Calculated properties

DD-PBE0 on HSE06 geometries gives the C_Al-La_Al associate in sapphire (alumina) (charge +2, spin 1/2, about C1 symmetry, nucleus: La with 11 O at 2.14 to 3.05 Å, part of the defect, 2.14 Å from the atom with the most spin) (remark: the isotropic part lacks core polarization) an A_iso(¹³⁹La) of 114 MHz and a ¹³⁹La dipolar hyperfine term A_dip (A∥ = A_iso + 2A_dip) of 65.1 MHz.